{"compound": "substitutional W on the Ru site in amorphous Ru50Ti50", "system": "mean over sites", "method": "RPBE on r²SCAN geometries", "remark": "not checked against measurements; a learned potential made the glass", "E_sub with μ_W and μ_Ru set to the bulk elements [eV]": 1.01}
{"compound": "Mn_5/TaC(100) (clean surface)", "system": "unreacted with the surface", "method": "DFT-PBEsol", "remark": "the same calculation in r2SCAN+rVV10 missed its lab check", "ΔE(upright or heaped − flat-lying) [eV]": -0.04}
{"compound": "α-Al2O3", "space_group": "R-3c", "system": "Os on Al's site, charge +1, spin 1, about C1 symmetry, nucleus: Al with 6 O at 1.83 to 2.00 Å, 2.87 Å from the atom with the most spin", "method": "r²SCAN on HSE06 geometries", "remark": "not fully relaxed; the isotropic part lacks core polarization", "²⁷Al isotropic hyperfine coupling constant [MHz]": 9.66, "²⁷Al anisotropic hyperfine constant b (A∥ = a + 2b) [MHz]": 0.93}
{"compound": "a-InGaO (In:Ga = 1:2)", "system": "In atom (bonded to 6 O at 2.12 to 2.38 Å), defect-free, quenched sample 3", "method": "HSE06 on r²SCAN geometries", "remark": "such values missed their lab check, which had only other elements; a learned potential made the glass; the sign means little, as η is near 1", "¹¹⁵In quadrupole coupling C_Q (eQV_zz/h) [MHz]": 150}
{"compound": "a-In–Ga–Zn–O with cation ratio In:Ga:Zn = 1:1:2", "system": "Zn atom (bonded to 4 O at 1.93 to 1.99 Å), defect-free, quenched sample 7", "method": "HSE06 on r²SCAN geometries", "remark": "such values missed their lab check; a learned potential made the glass", "⁶⁷Zn quadrupole coupling C_Q (eQV_zz/h) [MHz]": 30.1}
{"compound": "perovskite SrTiO3 with 4 Ba for Sr in 8 formula units", "system": "one quasi-random cell, (110) film at 0% biaxial strain, space group Cc, pseudocubic axes a ≤ b", "method": "r²SCAN+rVV10", "remark": "not checked against measurements; for one orientation of the dopants; omits the quantum motion that keeps real SrTiO3 non-polar; includes local shifts around the defects", "mean Ti polar displacement along the a axis [angstrom]": 0.076, "polar displacement parallel to b averaged over titanium sites [angstrom]": 0.076, "c component of the average Ti polar displacement [angstrom]": 0.076}
{"compound": "H-doped rutile GeO2 (P42/mnm) with 2.08% of the O sites substituted (1.5×10²¹ cm⁻³)", "system": "periodic array of neutral dopants, at the undoped r2SCAN lattice, no spin-orbit coupling", "method": "DFT (r2SCAN)", "remark": "the same calculation in HSE06 missed its lab check", "Burstein–Moss shift ΔEBM (undoped host, rigid bands, same electron concentration) [eV]": 1.523, "optical effective mass for the same electron doping modeled by a rigid Fermi-level shift in the undoped host [m_0]": 0.492, "unscreened plasma frequency ħω_p (rigid-band model of the undoped host, same electron density) [eV]": 2.05}
{"compound": "gaseous Rh(acac)(CO)", "system": "name: (acetylacetonato)(carbonyl)rhodium", "method": "binary-encounter-Bethe (BEB) theory on Hartree-Fock orbitals with an ωB97M-V threshold", "remark": "not checked against measurements", "total electron impact ionisation cross-section at 8 eV [Å²]": 0.0442, "total electron impact ionisation cross-section at 10 eV [Å²]": 0.482}
{"compound": "otherwise H-covered Si(110)", "system": "band of the wag of AsH2 bonded to Ge (mixed with the bend of GeH bonded to Ge and two Si; rock of AsH2 bonded to Ge; one mode per cell) at the reacting site after the step AsH3(g) → AsH2* + H* (at two bonded surface atoms (bare Ge and bare Ge)), 1.3 nm² cell", "method": "r²SCAN+rVV10", "remark": "the product may have lower forms", "vibrational frequency in the harmonic approximation [1/cm]": 568, "vibrational wavenumber in the harmonic approximation with hydrogen exchanged for deuterium [1/cm]": 407}
{"compound": "amorphous As2Se3", "system": "one NH3 molecule, at one cell's bottleneck, centred 1.48 Å from the nearest atom of the undisturbed glass, closest contact H to Se 2.31 Å", "method": "r²SCAN+rVV10", "remark": "a learned potential made the glass; one of the path's saddles is unconfirmed, so the barrier may be too low; a lower path may be missing", "diffusion jump length λ [angstrom]": 1.9, "largest net host-atom displacement for the hop across the barrier [angstrom]": 0.8, "activation energy for that single hop out of the shallower well (coarser computational settings) [eV]": 0.29, "single-hop migration barrier from the deeper site (coarser settings) [eV]": 0.48}
{"compound": "gaseous AcOnBu", "system": "name: butyl acetate", "method": "G0W0@ωB97X-D3(BJ)//ωB97X-D3(BJ)", "binding energy of occupied level 13 counted down from the HOMO, degenerate levels counted once [eV]": 16.2, "binding energy of occupied level 14 counted down from the HOMO, degenerate levels counted once [eV]": 16.8, "binding energy of occupied level 15 counted down from the HOMO, degenerate levels counted once [eV]": 16.9, "binding energy of occupied level 16 counted down from the HOMO, degenerate levels counted once [eV]": 18.9, "binding energy of occupied level 17 counted down from the HOMO, degenerate levels counted once [eV]": 19.8}
{"compound": "clean Mo(110) surface", "system": "band of the skeletal bend at C bonded to two C, Mo and N (mixed with the skeletal bend at CH bonded to two C and two Mo; the 2nd highest in wavenumber of 3 such; one mode per cell) at the reacting site after the step aniline → NHPh* + H* (aniline dissociates at a bond to H), 1.1 nm² cell", "method": "DFT-PBEsol", "remark": "such values missed their lab check in r2SCAN+rVV10; the product may have lower forms", "vibrational frequency in the harmonic approximation [1/cm]": 576}
{"compound": "gaseous MoO(CH3CH2O)Cl3", "method": "ωB97X-D3(BJ)", "magnitude of the dipole moment [D]": 4.28}
{"compound": "Ge(111) with a monolayer of H (one on each outermost Ge atom)", "system": "etch step (*Ge)GeHCl2 → *GeCl + GeHCl(g) (GeHCl leaving), 1.25 nm² cell", "method": "r²SCAN+rVV10", "ZPE correction to ΔE to the separated products [eV]": -0.08}
{"compound": "polar o-phase (Pca21) ZrO2 (101) film with 8 layers of metal ions and vacuum on both sides", "system": "polar axis c, with 1 HCl taken up on each face per 37 Å² cell, faces named by its polarization as cut", "method": "one-shot HSE06 on r²SCAN+rVV10 orbitals and geometries", "remark": "not checked against measurements; the film left that phase as it relaxed, and what it became depends on the search; the bare film is only metastable", "ΔE per adsorbed HCl with respect to the clean film (negative when adsorption is favored) [eV]": -2.851}
{"compound": "zinc-blende GaP", "space_group": "F-43m", "system": "Re on Ga's site, in its lowest form at each charge", "method": "hybrid DFT (HSE06)", "remark": "a doubtful electronic state; it may have changed its form; not checked against measurements", "E_f(ε) − E_f(0) for charge state q = +1 with EF at the VBM, biaxial strain ε = +2% in the (001) plane, most favorable orientation [meV]": 116}
{"compound": "diffusion of the Ta vacancy along the (11-22) twin boundary in WC-type TaN", "method": "RPBE", "remark": "not checked against measurements; the defect probably lies lower away from the boundary", "ΔE_seg (reference: same defect in bulk TaN, negative = segregation favored) [eV]": -1.26}
{"compound": "gaseous GaMe3(thf)", "system": "name: trimethyl(tetrahydrofuran)gallium", "method": "binary-encounter-Bethe (BEB) theory on G0W0 levels//ωB97X-D3(BJ)", "remark": "this method missed its lab check", "peak electron-impact total ionization cross section (TICS) [Å²]": 25.9}
{"compound": "the gas-phase addition MoO2(acac)2 + HCHO → Mo(HCOO)(acac)2(OH)", "system": "acac: acetylacetonate", "method": "PBE0-D3(BJ)//ωB97X-D3(BJ)", "remark": "not checked against measurements", "TS enthalpy at 298 K vs. separated reactants (triplet path, step 1 of 2) [kJ/mol]": 206.7}
{"compound": "hydrolytic cleavage of the silicon–oxygen bond of the SiO2 model compound SiF3-OSi(OH)3 by H3O⁺ in aqueous acid", "system": "6 further explicit waters, etchant at 1 mol/L, associative path", "method": "ωB97M-V/C-PCM//B3LYP-D4", "remark": "this method missed its lab check; no saddle was found, so a constrained structure stands in for it; probably too high, as the hydronium must stay beside the bond", "Gibbs free energy of the first transition state (Si-O bond formation and H transfer) relative to the separated reactants at 25 °C [kJ/mol]": 39.9}
{"compound": "near-interface V_O, monoclinic ZrO2(001) on amorphous SiO2", "system": "1.8 Å into the monoclinic ZrO2 from interface 2, at a site bonded to 3 Zr, Fermi level at the VBM of monoclinic ZrO2, against O2 molecules", "method": "hybrid DFT (HSE06)", "remark": "one site in one model; not checked against measurements", "defect formation energy in charge state +1 [eV]": 2.25, "defect formation energy in charge state 0 [eV]": 6.43, "defect formation energy in charge state -1 [eV]": 11.65, "defect formation energy in charge state -2 [eV]": 16.97}
{"compound": "Ge(OGeH3)2(OH)-OGeH3 in water", "system": "before any attack on the bond shown by the dash", "method": "B3LYP-D4/C-PCM", "internuclear distance of the scissile Ge–O bond to the leaving group [angstrom]": 1.760}
{"compound": "substitutional Zn on the W site in amorphous W39Si23N38", "system": "mean over sites", "method": "DFT (r2SCAN)", "remark": "not checked against measurements; a learned potential made the glass; some hops don't start from their lowest state; only 1 site gave a value; sites were chosen for an easy hop of the host's atom", "E_bind to an adjacent W vacancy (> 0 for attraction) [eV]": 1.13, "relative activation energy for vacancy hopping vs W (barrier difference less binding) [eV]": -1.93}
{"compound": "gaseous TiOI", "system": "name: iodooxotitanium", "method": "binary-encounter-Bethe (BEB) theory on Hartree-Fock orbitals with an ωB97M-V threshold", "remark": "not checked against measurements; its ionization threshold is unsure", "total electron impact ionisation cross-section at 10 eV [Å²]": 0.0677}
{"compound": "bare monoclinic HfO2(001)", "system": "C atom (bonded to 3 H and Al; C-Al 1.95 Å) of intact adsorbed AlMe3, coverage 0.95 per nm²", "method": "r²SCAN ΔSCF on r²SCAN+rVV10 geometries", "remark": "its lab check passed, but had no case like this; the surface is metastable, as it has a lower form; at best metastable, as a reacted form is lower", "EB(C 1s) (adsorbate-free surface E_vac = 0, calibrated to one experimental line) [eV]": 288.45}
{"compound": "aqueous-phase Si–Si bond scission by water (aided by NH3) in the SiHF2-SiH3 cluster model of Si", "system": "3 further explicit waters, etchant at 1 mol/L, associative path", "method": "PBE0-D3(BJ)/SMD//B3LYP-D4", "remark": "this method missed its lab check", "relative free energy of the product complex (PC) at 25 °C, with the sum of the isolated reactants set to zero [kJ/mol]": -120.4}
{"compound": "monolayer SnSSe on monolayer SnSe2, S-Sn-Se from the bottom, in AbC CbA stacking", "system": "sites lettered from the bottom, anions in capitals, strained to a common lattice", "method": "DFT (LDA)", "remark": "not checked against measurements", "relative energy ΔE (reference: AbC AcB stacking) [meV per unit cell]": 97.38, "vertical distance between the nearest atomic planes of adjacent layers [angstrom]": 3.696, "electrostatic potential step Δφ across the slab (vacuum above minus below) [mV]": 315.4}
{"compound": "SiCl3I* on Co/Si-terminated CoSi2(110)", "method": "RPBE//rev-vdW-DF2", "remark": "the same calculation in rev-vdW-DF2 missed its lab check", "adsorption energy E_ads (negative = bound) [eV]": 0.14, "formation energy referenced to gas-phase HCl, SiH4, HI and H2 [eV]": -2.47}
{"compound": "amorphous HfO2 on an amorphous Al2O3 substrate", "system": "Hf atom (bonded to 5 O at 2.03 to 2.76 Å; 1.8 Å from the defect's centre; 0.5 Å into the amorphous HfO2 from the interface) at an O vacancy (charge -2; 0.5 Å into the amorphous HfO2 from the interface) in a stack", "method": "r²SCAN ΔSCF on HSE06 geometries", "remark": "atoms' shifts narrowly missed their lab check; one small model of the interface; includes a wider rearrangement of the stack; the frozen core made Hf's shifts 21% too large in test molecules", "Hf 4f core-level shift (CLS) referenced to the same atom in the defect-free cell [eV]": -1.63}
{"compound": "the aqueous cleavage of the Si-O bond of Si(CH2SiH3)(OH)2-OSiH3 (a cluster model of a low-k film or a silane's monolayer) by HF2⁻", "system": "3 further explicit waters, etchant at 1 mol/L, associative path", "method": "r²SCAN-D4/SMD//B3LYP-D4", "remark": "this method missed its lab check", "Gibbs free energy of the first transition state (Si-F bond formation) relative to the separated reactants at 25 °C [kJ/mol]": 46.4, "relative Gibbs energy of the intermediate adduct (25 °C, separated reactants taken as zero) [kJ/mol]": 35.0, "G_rel of transition state 2 (H transfer and Si–O bond rupture, 25 °C, zero at the isolated reactants) [kJ/mol]": 51.8}
{"compound": "Si3N4 on the polar faces of Al0.25Ga0.75N", "system": "Si atom (bonded to 2 N at 1.79 to 1.82 Å, 1 Si at 2.33 Å and 1 Ga at 2.40 Å; 1.1 Å from the defect's centre; 1.6 Å into the amorphous Si3N4 from the interface at the metal face (0001) of Al0.25Ga0.75N) at an N vacancy (charge -1; 1.2 Å into the amorphous Si3N4 from the interface at the metal face (0001) of Al0.25Ga0.75N) in a stack", "method": "HSE06 ΔSCF", "remark": "atoms' shifts narrowly missed their lab check; one small model of the interface; the frozen core made Si's shifts 12% too large in test molecules", "Si 2p core-level shift (CLS) referenced to the same atom in the defect-free cell [eV]": -1.57}
{"compound": "abstraction reaction Si(CH3)4 + NH2 → Si(CH2)(CH3)3 + NH3 in the gas phase", "method": "PW6B95-D3(BJ)//ωB97X-D3(BJ)", "remark": "the same calculation in ωB97M-V missed its lab check on activation energies", "activation enthalpy at 298 K relative to the separated reactants on the doublet surface [kJ/mol]": 24.3}